Computed values

1. thermal ALD of Rh on Rh(100) from Rh(acac)(CO)2, then O3, doses: 10 Pa for 2 s then 100 Pa for 10 s, with 5 s purges, acac: acetylacetonate: a mean-field microkinetic model on RPBE//rev-vdW-DF2 (worse than guessing on published processes) (remark: this model missed its lab check; the model has no sink for the precursor's carbon, so any that stays limits growth; saturation is unsure, as dense layers rebuild the surface) ALD window lower temperature limit, 50–400 °C scan 100 °C